DFT results

Crystal; Symmetry; System; Method; Remark; Result
CaMg₂Bi₂; P3̄m1; aluminum replacing magnesium, under the most favorable growth conditions for the defect; r2SCAN+rVV10 with HSE06 band edges; -; "defect formation energy at the valence band maximum (q = +1) 0.06 eV; defect formation energy at the valence band maximum (q = 0) 0.97 eV; defect formation energy at the valence band maximum (q = -1) 1.91 eV"
Al₄(P₂S₆)₃; C2; (2 0 1) surface, top layer 2 S (out of 3 S), then P, 3 S, Al, S (out of 3 S) and P, from the bulk band edges; r2SCAN+rVV10; -; E_vac − E_CBM 4.2 eV
bixbyite In₂O₃; -; carbon–tungsten defect pair (C_O–W_In); DFT-HSE06; a level of C_O–W_In may be missing; "complex binding energy (positive = bound) for Fermi level at the conduction band minimum 2.67 eV; complex binding energy (positive = bound) for neutral defects 2.67 eV"
CdSnSb₂; I4̄2d; (1 0 1) surface, top layer half a plane of Cd, then Sb and Cd and, on the other side, top layer half a plane of Cd, then Sb and Sn; r2SCAN+rVV10; -; "mean surface energy γ 0.61 J/m2; mean surface stress (f_xx + f_yy)/2 (tension positive) 0.6 N/m"